According to r2SCAN meta-GGA, Zr2Ni6Ge [P-3m1] has a per-atom electron population of the occupied Ge(4p) states of 3.2 and an occupied Ge 4p band centre relative to E_F of -4.44 eV.